Computed values

When electrons in B2 TiOs in Pm-3m is calculated with r2SCAN + spin-orbit coupling (remark: The undoped crystal's own electrons and holes change the coefficient by 10 μV/K or more up to 10²¹ per cm³ at 300 K, up to 10²¹ at 600 K and up to 10²¹ at 900 K, and the second set's often at heavier doping and lower temperature too. Those values, of which some even have their sign reversed, hang on the overlap, and on giving electrons and holes the same relaxation time. HSE06 gives these bands no gap), the S (600 K, doping 1e+18 cm⁻³) is 6 μV K⁻¹, the S (600 K, doping 1e+19 cm⁻³) is 6 μV K⁻¹, the S (600 K, doping 1e+20 cm⁻³) is 6 μV K⁻¹ and the S (600 K, doping 1e+21 cm⁻³) is 4 μV K⁻¹.
When defect chalcopyrite CdIn2Te4 in I-4 is calculated with r2SCAN and r2SCAN+rVV10 (remark: signs depend on the cell's orientation), the clamped-ion electro-optic coefficient r41 is -5.24 pm/V, the clamped-ion electro-optic coefficient r63 is -5.26 pm/V, the clamped-ion electro-optic coefficient r51 is 0.90 pm/V and the clamped-ion electro-optic coefficient r13 is 0.90 pm/V.
We ran PBEsol+U on FeN (iron mononitride) in F-43m (remark: signs depend on the cell's orientation) and found that its e14 component of the piezoelectric stress tensor is -0.49 C/m².
We ran r²SCAN on LiNb3O8 (lithium triniobate) in P21/c and found that its per cent change in a-axis length for a unit-cell volume change of 1 per cent is 0.36, its axial strain ε_b (%) at a volume strain of 1% is 0.26 and its percent expansion of the c axis for 1% volume expansion is 0.33.